When a neutral C atom on Si's site in clean Si(001)-2×1, calculated in a cell of four dimers (computational cell spanning 1.18 nm^2) is calculated with r2SCAN+rVV10 (remark: its k-points omit Γ, so the gap may be too wide), the highest occupied level of the slab (with C in the fourth atomic layer (between the dimer rows), relative to vacuum) is -5.30 eV, the lowest unoccupied level of the slab (with C in the fourth atomic layer (between the dimer rows), relative to vacuum) is -4.94 eV, the highest occupied level of the slab (with C in the fourth atomic layer (under a dimer row), relative to vacuum) is -5.26 eV and the lowest unoccupied level of the slab (with C in the fourth atomic layer (under a dimer row), relative to vacuum) is -4.90 eV.